| crystal | space group | functional | result |
|---|---|---|---|
| monoclinic InBi<sub>2</sub>YO<sub>6</sub> | P2<sub>1</sub>/c | r2SCAN shifted to the HSE06 gap | refractive index along the b axis at 589 nm 2.33; refractive index at 48° from [001] at a wavelength of 589 nm 2.35; n(589 nm) at 14° from the a axis 2.38 |
| orthorhombic CaSr<sub>2</sub>Te<sub>3</sub> | Immm | r2SCAN + SOC | Δ<sub>SO</sub> 0.86 eV; spin splitting of the valence band 0.00 meV; spin-splitting coefficient α<sub>VB</sub> 0.00 eV Å; spin splitting of the conduction band 0.00 meV; conduction-band spin-splitting coefficient α 0.00 eV Å |
| TiVMo2O6 | R3 | r2SCAN+U | net spin moment 0.30 μB per atom |
| Ag2Bi2PdO6 | C2/m | r2SCAN shifted to the HSE06 gap | long-wavelength limit of the optical refractive index n<sub>∞</sub> 2.58; optical permittivity ε<sub>opt</sub> 6.64; 589 nm refractive index 3.06; Δn (long-wavelength limit) 0.254; birefringence at a wavelength of 589 nm 0.938; photon energy at which the direct absorption coefficient reaches 1 μm⁻¹ 1.67 eV |
| hexagonal Al<sub>3</sub>Ni<sub>2</sub>CoZr<sub>3</sub> | P-62m | DFT-r2SCAN | d<sub>NN</sub>(Co–Al) 2.44 Å; d<sub>NN</sub>(Ni–Al) 2.61 Å; d<sub>NN</sub>(Zr–Ni) 2.72 Å |
| tetragonal UBaKO<sub>4</sub> | I4mm | r2SCAN+U | K-site V<sub>zz</sub> -1.50 ×10²¹ V/m²; (V<sub>xx</sub> − V<sub>yy</sub>)/V<sub>zz</sub> at the K site 0.00; abs(C<sub>Q</sub>) for K 2.18 MHz; highest K NQR frequency 1.09 MHz; Ba-site V<sub>zz</sub> -11.1 ×10²¹ V/m²; (V<sub>xx</sub> − V<sub>yy</sub>)/V<sub>zz</sub> at the Ba site 0.00 |
| Sr3Pd7Sb2 | P2/m | DFT-r2SCAN | DOS at E<sub>F</sub> 0.36 per eV per atom |
| trigonal AlGa<sub>2</sub>Ni<sub>3</sub> | P-3m1 | DFT-r2SCAN | resistivity × MFP, worst axis 7.63 ×10⁻¹⁶ Ω m² |